PBEsol on rescaled r2SCAN geometries predicts that a free-standing (100) slab, 0.73 nm thick, of cubic OsSi (space group Pm-3m, cubic) (5 atomic layers, both faces Si-terminated) (remark: not checked against measurements) has an E − E_bulk per atom (0 K, μ of excess atoms set to that of diamond-cubic Si) of 0.474 eV atom⁻¹ and a 0 K surface excess energy per nominal area with a diamond-cubic silicon reservoir for off-stoichiometric atoms of 2.20 J/m^2.
PBEsol on rescaled r2SCAN geometries gives an unsupported Ø 0.46 nm nanowire with [100] axial orientation, made of cubic Nb (space group Im-3m, cubic) (3 atoms per repeat) (remark: not checked against measurements) an energy ΔE above the bulk crystalline phase (T = 0 K) of 2.668 eV atom⁻¹ and an excess energy normalized by the nominal surface area at 0 K of 2.74 J/m^2.
RPBE on rescaled r2SCAN geometries gives a free-standing 0.42 nm thick (110) film of AuAl2 (space group Fm-3m) (2 atomic layers) (remark: not checked against measurements) an energy ΔE above the bulk crystalline phase (T = 0 K) of 0.521 eV atom⁻¹ and an excess energy normalized by the nominal surface area at 0 K of 0.95 J/m^2.
r2SCAN predicts that an unsupported Ø 1.56 nm nanowire with [2-1-10] axial orientation, made of hexagonal TaN (space group P-6m2, hexagonal) (52 atoms per repeat, as Ta26N26) (remark: not checked against measurements; magnetic here, unlike the bulk, perhaps spuriously) has an energy ΔE above the bulk crystalline phase (T = 0 K) of 0.586 eV atom⁻¹ and an excess energy normalized by the nominal surface area at 0 K of 3.39 J/m^2.
r2SCAN gives a free-standing (110) slab, 1.12 nm thick, of cubic HfN (space group Fm-3m, cubic) (7 atomic layers) (remark: not checked against measurements; magnetic here, unlike the bulk, perhaps spuriously) an energy ΔE above the bulk crystalline phase (T = 0 K) of 0.354 eV atom⁻¹ and an excess energy normalized by the nominal surface area at 0 K of 2.76 J/m^2.
PBEsol on rescaled r2SCAN geometries predicts that a free-standing (001) slab, 0.4 nm thick, of tetragonal Pt2Si (space group I4/mmm, tetragonal) (3 atomic layers, both faces Si-terminated) (remark: not checked against measurements) has an E − E_bulk per atom (0 K, μ of excess atoms set to that of diamond-cubic Si) of 0.469 eV atom⁻¹ and a 0 K surface excess energy per nominal area with a diamond-cubic silicon reservoir for off-stoichiometric atoms of 0.97 J/m^2.
RPBE on rescaled r2SCAN geometries gives an unsupported Ø 1.02 nm nanowire with [100] axial orientation, made of tetragonal Al3Ti (space group I4/mmm, tetragonal) (D022 structure, 20 atoms per repeat, as Al15Ti5) (remark: not checked against measurements) an energy ΔE above the bulk crystalline phase (T = 0 K) of 0.669 eV atom⁻¹ and an excess energy normalized by the nominal surface area at 0 K of 1.70 J/m^2.